a-In-Sn-Zn-O (In:Sn:Zn = 1:1:1) containing an H_i defect, 150-atom supercell, sample 5, E_F at the CBM, referenced to ½H2 / r2SCAN (remark: a learned potential made the glass; not checked against measurements; the trap may ionise in a larger cell) / E_form at the most stable site (OH beside 2 trapped e⁻, q = -1) 0.00 eV
interstitial H in amorphous In2O3 (in cells of 150 atoms), 150-atom supercell, sample 2, E_F at the CBM, referenced to ½H2 / r2SCAN (remark: a learned potential made the glass; not checked against measurements; the trap may ionise in a larger cell) / E_form at the most stable site (OH beside 2 trapped e⁻, q = -1) 1.05 eV
an O vacancy in amorphous In-Ga-Zn oxide (In:Ga:Zn = 2:3:1), 174-atom sample no. 2, Fermi level at the conduction band minimum, against ½O2 / HSE06 (relaxed in HSE06) (remark: a learned potential made the glass; not checked against measurements; corrected for the glass's own relaxation) / lowest defect formation energy over all sites, charge state +2 1.82 eV
a-In-Ga-Zn-O (In:Ga:Zn = 1:3:6) containing an H_i defect, 154-atom supercell, sample 5, E_F at the CBM, referenced to ½H2 / HISS (remark: a learned potential made the glass; not checked against measurements; includes a lasting rearrangement of the glass) / E_form at the most stable site (OH beside 2 trapped e⁻, q = -1) -0.14 eV
oxygen vacancy in 3:1:2 amorphous In-Ga-Zn oxide (In:Ga:Zn cation ratio), 168-atom supercell, sample 2, E_F at the CBM, referenced to ½O2 / HISS (remark: a learned potential made the glass; not checked against measurements) / lowest defect formation energy over all sites, charge state +2 2.54 eV
amorphous indium silicon oxide (In:Si = 14:1 in atomic ratio) with interstitial hydrogen, 152-atom supercell, sample 6, E_F at the CBM, referenced to ½H2 / HISS (remark: a learned potential made the glass; not checked against measurements) / lowest defect formation energy over all sites, charge state +1 -1.50 eV / most-stable-site formation energy (charge -1, only hydridic H counted at -1) 0.90 eV
amorphous indium tin oxide (In:Sn = 5:1 in atomic ratio) with interstitial hydrogen, 155-atom supercell, sample 1, E_F at the CBM, referenced to ½H2 / HSE06 (remark: a learned potential made the glass; not checked against measurements) / lowest defect formation energy over all sites, charge state +1 -1.79 eV / most-stable-site formation energy (charge -1, only hydridic H counted at -1) 1.24 eV
amorphous indium tungsten oxide (In:W = 5:1 in atomic ratio) with interstitial hydrogen, 165-atom supercell, sample 2, E_F at the CBM, referenced to ½H2 / HISS (remark: a learned potential made the glass; not checked against measurements; includes a lasting rearrangement of the glass) / E_form at the most stable site (OH beside 2 trapped e⁻, q = -1) -0.62 eV
amorphous tin zinc oxide (Sn:Zn = 1:2 in atomic ratio) with interstitial hydrogen, 154-atom supercell, sample 3, E_F at the CBM, referenced to ½H2 / HSE06 (relaxed in HSE06) (remark: a learned potential made the glass; not checked against measurements) / lowest defect formation energy over all sites, charge state +1 -0.96 eV / most-stable-site formation energy (charge -1, only hydridic H counted at -1) 0.54 eV
H interstitial defect in amorphous SnO2, 156-atom supercell, sample 3, E_F at the CBM, referenced to ½H2 / HSE06 (remark: a learned potential made the glass; not checked against measurements; includes a lasting rearrangement of the glass) / E_form at the most stable site (OH beside 2 trapped e⁻, q = -1) -0.01 eV
interstitial H in amorphous Sn-Zn oxide (Sn:Zn = 1:1), 155-atom sample no. 6, Fermi level at the conduction band minimum, against ½H2 / HSE06 (relaxed in HSE06) (remark: a learned potential made the glass; not checked against measurements; includes a lasting rearrangement of the glass) / E_form at the most stable site (OH beside 2 trapped e⁻, q = -1) 0.70 eV
a-In-Al-Zn-O (In:Al:Zn = 3:1:2) containing an H_i defect, 154-atom supercell, sample 4, E_F at the CBM, referenced to ½H2 / HISS (remark: a learned potential made the glass; not checked against measurements; includes a lasting rearrangement of the glass) / E_form at the most stable site (OH beside 2 trapped e⁻, q = -1) -0.42 eV
a-In-Ga-Mg-O (In:Ga:Mg = 1:1:1) containing an H_i defect, 154-atom supercell, sample 1, E_F at the CBM, referenced to ½H2 / DD-PBE0 (remark: a learned potential made the glass; not checked against measurements; includes a lasting rearrangement of the glass) / E_form at the most stable site (OH beside 2 trapped e⁻, q = -1) -1.23 eV
interstitial H in amorphous In-Ti oxide (In:Ti = 5:1), 155-atom sample no. 3, Fermi level at the conduction band minimum, against ½H2 / DD-PBE0 (remark: a learned potential made the glass; not checked against measurements) / lowest defect formation energy over all sites, charge state +1 -0.76 eV / most-stable-site formation energy (charge -1, only hydridic H counted at -1) 0.49 eV / E_form at the most stable site (OH beside 2 trapped e⁻, q = -1) -0.35 eV
interstitial H in loosely packed, low-density amorphous InGaZnO4 (4.75 g/cm³), 168-atom supercell, sample 7, E_F at the CBM, referenced to ½H2 / DD-PBE0 (remark: a learned potential made the glass; not checked against measurements; includes a lasting rearrangement of the glass) / E_form at the most stable site (OH beside 2 trapped e⁻, q = -1) -1.51 eV
a-In-W-Zn-O (In:W:Zn = 3:1:2) containing an H_i defect, 155-atom supercell, sample 3, E_F at the CBM, referenced to ½H2 / DD-PBE0 (remark: a learned potential made the glass; not checked against measurements; includes a lasting rearrangement of the glass) / E_form at the most stable site (OH beside 2 trapped e⁻, q = -1) -0.89 eV
a-In-Ga-Sn-O (In:Ga:Sn = 4:1:1) containing an H_i defect, 155-atom supercell, sample 2, E_F at the CBM, referenced to ½H2 / HISS (remark: a learned potential made the glass; not checked against measurements) / lowest defect formation energy over all sites, charge state +1 -1.23 eV / most-stable-site formation energy (charge -1, only hydridic H counted at -1) 0.29 eV
a-In-Si-Zn-O (In:Si:Zn = 3:1:2) containing an H_i defect, 145-atom supercell, sample 2, E_F at the CBM, referenced to ½H2 / r2SCAN (remark: a learned potential made the glass; not checked against measurements; includes a lasting rearrangement of the glass) / E_form at the most stable site (OH beside 2 trapped e⁻, q = -1) 0.38 eV